r²SCAN predicts that Ni3Cu3Sn2 (Pm, No. 6) (uniaxially strained by +2% along [100]) has a density of states within about 0.2 eV of the Fermi energy of 0.480 states/eV per atom, a strain energy Es of 1.793 meV per atom and an applied uniaxial stress (σ > 0 for tension) of 2.136 GPa.